Computed values

Ta on Hf's site next to Y on Hf's site in HfO2 in Pca21 (in its lowest form at each charge) was studied in HSE (remark: not checked against measurements), where its E(0/−1) - E_VBM equals 4.81 eV, its d(ET − EV)/dp, 0/-1 level equals 13 meV/GPa and its pressure coefficient of EC − ε(0/-1) equals -5 meV/GPa.
AlAs in F-43m (in shear on (111) along [-1-12], other stresses relaxed) was studied in RPBE (remark: past the first instability in r2SCAN), where its shear component of the Cauchy stress at an imposed shear strain of 29.9% equals 10.1 GPa, its shear component of the Cauchy stress at an imposed shear strain of 31.5% equals 10.0 GPa, its shear component of the Cauchy stress at an imposed shear strain of 33.2% equals 9.78 GPa and its shear component of the Cauchy stress at an imposed shear strain of 35% equals 9.21 GPa.
Os on Si's site in β-Si3N4 in P63/m (charge +1, spin 1/2, about Cs symmetry) was studied in r2SCAN on HSE06 geometries, where its net spin magnetization summed over all N sites equals 0.42 electrons, its net spin magnetization summed over all Os sites equals 0.54 electrons and its net spin magnetization summed over all Si sites equals 0.04 electrons.
Within rev-vdW-DF2, NO on Ir(111) precovered with C5HF6O2 (hfac) at 1.9 per nm² (1.61 nm² cell, hfac: hexafluoroacetylacetonate) (remark: this method missed its lab check on clean surfaces) is found to have an E_ads (negative if bound) of -2.11 eV.